Cl_i defect in amorphous In-Zn oxide, cation ratio In:Zn = 1:3, charge -1, as a chloride ion, with Cl bonded to Zn at 2.40 Å, Zn at 2.40 Å, Zn at 2.41 Å, Zn at 2.61 Å
functional: r2SCAN
remark: a learned potential made the glass
harmonic frequency of the defect's highest localized mode with the host clamped: 244 cm-1
Bader effective charge of that Cl: -0.67 e

first transition state in the aqueous oxidation of the Si-As bond of Si(OH)3-AsH2 (a cluster model of arsenic-doped silicon) by H2O2, 3 further explicit waters, etchant at 1 mol/L, multistep oxidation; at this point: Si-O forms and H transfer
functional: B3LYP-D4/C-PCM
d(Si–As) for the bond to the leaving group: 2.404 Å
abs(ν_imag): 527 cm-1
internuclear distance of the nascent Si–O bond: 1.973 Å
angle between the forming bond and the leaving-group bond: 82 degrees

GaN, molybdenum in an interstitial position, spin state with total moment 3 μB for defect charge +3 and 2 μB for defect charge +2
functional: r2SCAN
remark: such values missed their lab check
Franck–Condon energy E_FC in final charge state +3, from the ground-state geometry of initial charge state +2: 0.74 eV
Huang–Rhys S of the final charge state +3 after a vertical transition at the geometry of charge state +2: 22
effective phonon energy ħΩ in charge state +3, along the +3/+2 configuration coordinate: 30 meV
Franck–Condon energy E_FC in final charge state +2, from the ground-state geometry of initial charge state +3: 0.70 eV
Huang–Rhys S of the final charge state +2 after a vertical transition at the geometry of charge state +3: 21
effective phonon energy ħΩ in charge state +2, along the +3/+2 configuration coordinate: 29 meV

otherwise H-terminated Si(110), reaction Si2H6(g) → SiH3* + SiH3* (dissociative adsorption) at two top atoms that surface each other across a trough (bare Si and bare Si), slab model with a 1.25 nm² lateral cell
functional: rev-vdW-DF2//r2SCAN+rVV10
remark: r2SCAN+rVV10 missed its lab check on barriers; a barrierless path may exist
forward reaction barrier from the adsorbed state: 0.34 eV
energy of the transition state above the separated reactants: 0.05 eV
activation energy for the back reaction: 2.42 eV
ΔE‡_overall, largest rise from any state to a subsequent one: 0.34 eV

amorphous Al₂O₃ with 7.2×10¹⁴ OH/cm², reaction OH* + HCOOH → O2CH* + H2O, 1.11 nm² of surface per supercell
functional: r2SCAN+rVV10
remark: this method missed its lab check on barriers; one patch of a glass that a learned potential made; the slab has a lower form
saddle-point energy relative to the isolated reactants: -1.19 eV
highest barrier measured from an on-path minimum: 0.24 eV

reaction Rh(EtCp)(CO)2(g) + 2 N2O(g) → Rh(s) + cyclo[C(CHCH3)CHCHCHCH](g) + 2 CO2(g) + 1/2 H2(g) + 2 N2(g)
functional: optB88-vdW//rev-vdW-DF2
remark: this method missed its lab check, putting depositions too far uphill
electronic energy change of the reaction, ΔE: -4.58 eV
free energy change of the reaction at 200 °C, 1 bar of each gas: -6.41 eV
free energy change of the reaction at 300 °C, 1 bar of each gas: -6.74 eV
free energy change of the reaction at 400 °C, 1 bar of each gas: -7.08 eV

amorphous In-Ga-Zn oxide (In:Ga:Zn = 2:2:1), Zn atom (bonded to 4 O; 2.55 Å from the defect) at interstitial H (charge -1; as a hydroxyl; nearest metals Zn at 2.4 Å, Zn at 2.5 Å, In at 2.8 Å, In at 2.9 Å and In at 2.9 Å)
functional: r2SCAN
remark: such values missed their lab check; a learned potential made the glass; metals trap two of the electrons, and in HSE06 such forms are almost never as stable as charge +1; includes a lasting rearrangement of the glass
⁶⁷Zn quadrupolar coupling constant C_Q: 34.0 MHz
electric-field-gradient (EFG) asymmetry η: 0.54

h-BN-like AlN with 16.7% Yb substitution on the cation sublattice, layers constrained to be planar, zero stress, one Al₄₀Yb₈N₄₈ special quasirandom structure (SQS)
functional: r2SCAN+rVV10
remark: not checked against measurements
ΔE vs. wurtzite (B4): 213.4 meV per formula unit

an isolated pair of neutral Ca and Lu atoms, lowest electronic state found, head-on collision, by centre-of-mass energy
functional: scalar-relativistic PBE0
remark: not checked against measurements
classical turning point at 1000 eV: 0.601 Å
classical turning point at 3000 eV: 0.4296 Å

SiO₂ on Si₀.₇₅Ge₀.₂₅(001) strained to the silicon lattice, Si dangling bond (backed by two Si and one Ge, a model of the Pb1 centre) near the interface, 1.0 Å into the Si0.75Ge0.25 from interface 1, total charge 0, reaction: Si• + HF → Si-F + H
functional: HSE06
remark: one path at one site in one model; an end point may not be fully relaxed; not checked against measurements
final-state energy relative to the isolated neutral dangling bond and gas-phase HF: 0.62 eV
reaction energy ΔE_r with non-interacting reactants and non-interacting products: 0.59 eV

amorphous SiO2 with 2.1 OSiMe3 and 2.1 OH per nm², etch step (*O)3Si(OH) + H2O(g) → (*O)2Si(OH)2 + *OH (H2O breaking the Si-O back bond), at the Si that starts bonded to O at 1.60, O at 1.61, O at 1.62 and O at 1.65 Å, whose 1.65 Å bond breaks, 1.45 nm² cell
functional: HSE06-D3(BJ)//r2SCAN+rVV10 with a ωB97M-V cluster correction
remark: not checked against measurements; one patch of a glass that a learned potential made; one site of one small amorphous model
ΔE_ads prior to reaction (< 0 when bound): -0.48 eV
relative energy of the product (separated reactants = 0): -0.05 eV

vacancy-compensated Y-doped Pca2₁ Hf₀.₅Zr₀.₅O₂, Y on 6.25% of cation sites and vacancies on 1.56% of O sites, (001) film, +1% biaxial strain, one Hf₁₅Zr₁₅Y₂O₆₃ SQS
functional: LDA
remark: not checked against measurements
calculated electronic band gap (counting any defect levels): 3.4 eV

aqueous half-reaction [Co(C4H4O6)(H2O)4]⁺ + e⁻ ⇌ [Co(C4H4O6)(H2O)3] + H2O, ligand, in any protonation state: L-tartrate
functional: ωB97M-V/SMD//B3LYP-D4 with no outer waters and a literature proton hydration energy
remark: this method missed its lab check; the method's mean absolute error on like measurements is 0.49 V
standard reduction potential on the SHE scale: 1.90 V

gas-phase ion-pair formation e⁻ + MoMeF4 → MoF4⁻ + CH3⁺ + e⁻
functional: B2GP-PLYP-D3(BJ)//ωB97X-D3(BJ)
remark: not checked against measurements
0 K thermochemical threshold energy: 9.23 eV

Mo(CO)₂(NH₃)⁺ → NH₃⁺ + Mo(CO)₂ (gas phase)
functional: ωB97M-V//ωB97X-D3(BJ)
remark: not checked against measurements; unsure, as CCSD(T) disagrees; a ground state's spin is unsure
ΔE of dissociation at 0 K: 5.29 eV

surface reaction MoO₂Cl₂* + H* → MoO₂Cl* + HCl* on the Si-terminated Mo₃Si(110) surface
functional: r2SCAN+rVV10//rev-vdW-DF2
remark: this method puts whole depositions too far uphill
energy of reaction with all species adsorbed separately: 0.75 eV

gaseous TeF⁻, singlet, anion of: tellurium monofluoride
functional: ωB97X-D3(BJ)
zero point energy (ZPE): 0.032 eV
ω_e: 511 cm-1

ScGe [Cmcm]
functional: PBEsol + Boltzmann transport
remark: the same calculation in r2SCAN missed its lab check
phonon-limited electrical resistivity along a at 673 K: 133 μΩ·cm
ρ_ph along the b axis at 673 K: 72.1 μΩ·cm
phonon-limited electrical resistivity along c at 673 K: 24.0 μΩ·cm
ρ_ph,avg at 673 K (average over directions): 47.6 μΩ·cm

a-In–Ga–Zn–O with cation ratio In:Ga:Zn = 2:1:2, O atom (bonded to 1 In, 1 Ga and 2 Zn at 1.90 to 2.11 Å), quenched, defect-free, sample ID 1
functional: r2SCAN
remark: such values missed their lab check; a learned potential made the glass
¹⁷O NMR quadrupolar coupling parameter C_Q: 1.41 MHz
electric-field-gradient (EFG) asymmetry η: 0.53

amorphous In-Ga-Zn oxide (In:Ga:Zn = 1:1:4), Ga atom (bonded to 4 O; 3.42 Å from the defect) at an O vacancy (charge +2; the missing O was bonded to 1 In and 3 Zn; nearest metals Zn at 2.4 Å, Zn at 2.4 Å, Zn at 2.4 Å, In at 2.6 Å and Zn at 3.1 Å)
functional: HSE06 on r2SCAN geometries
remark: such values missed their lab check; a learned potential made the glass; includes a lasting rearrangement of the glass
quadrupole interaction constant C_Q of the ⁷¹Ga nucleus: 16.2 MHz

outward diffusion of B at the Al/Ni-terminated NiAl(110) surface, 1.4 B atoms/nm², from its most stable site 2.15 to 4.3 Å deep to that up to 2.15 Å deep
functional: rev-vdW-DF2 + harmonic transition-state theory
remark: not checked against measurements; a whole plane shifted sideways, so it may depend on the slab's size
log10 k (k in s⁻¹) at 200 °C: 12.2
log10 k (k in s⁻¹) at 300 °C: 12.4
log10 k (k in s⁻¹) at 400 °C: 12.5

amorphous In-Ga-Zn oxide (In:Ga:Zn = 1:3:6), O atom (bonded to 1 Ga and 3 Zn; 3.28 Å from the defect) at an O vacancy (charge +2; the missing O was bonded to 1 Ga and 3 Zn; nearest metals Ga at 2.1 Å, Zn at 2.4 Å, Zn at 2.4 Å, Zn at 2.6 Å and Zn at 2.9 Å)
functional: r2SCAN
remark: not checked against measurements; a learned potential made the glass; includes a lasting rearrangement of the glass; without the cell's charged background, about 0.2 eV higher per unit of positive charge; with the core hole its sign may differ
initial-state contribution to the O 1s binding energy shift from the average over O atoms in the defect-free film: 0.04 eV
O 1s BE shift (initial state only, same atom, defective minus pristine): -0.09 eV

bare Cu(111) slab, reaction SiH2I2 → SiHI2* + H*, A = 0.88 nm², P = 10 Pa
functional: transition-state theory on optB88-vdW//r2SCAN+rVV10
remark: r2SCAN+rVV10 missed its lab check on sticking probabilities; assumes that the H is carried off; the adsorbed molecule has a nearly broken bond; with estimated vibrations
log10 of the net turnover frequency in s⁻¹ at 150 °C, neglecting competing reactions: -1.3
log10 of the net turnover frequency in s⁻¹ at 250 °C, neglecting competing reactions: 1.5
log10 of the net turnover frequency in s⁻¹ at 350 °C, neglecting competing reactions: 3.3
log10 of the net turnover frequency in s⁻¹ at 450 °C, neglecting competing reactions: 4.0

LaNi₂Sn₂ [P4/nmm], crystal structure from r2SCAN
functional: LAK + Boltzmann transport with a constant relaxation time
remark: the same calculation in r2SCAN missed its lab check on Hall coefficients for a constant mean free path
ordinary Hall effect (OHE) coefficient in a weak a-axis magnetic field at 295 K (negative for electrons): 2.85 ×10⁻¹⁰ m³/C
low-field ordinary Hall coeff. (295 K, B ∥ c, n-type negative): -1.03 ×10⁻¹⁰ m³/C
orientationally averaged weak-field ordinary Hall coefficient at 295 K: 1.55 ×10⁻¹⁰ m³/C